First-principles data

crystal, system, functional, remark, mean bond length of N bound to 6 cations (inside the film) [Å], mean Bader charge of N bound to 6 cations (inside the film) [e]
4-cation-layer (0001) free-standing slab of La2O3 in the hexagonal P-3m1 phase, "indexed on a 3.9 × 3.9 × 6.1 Å cell, 2×2 supercell, 1 × (3 O replaced by 2 N) on each face per 53 Å² cell", r2SCAN+rVV10, not checked against measurements, 2.69, -1.75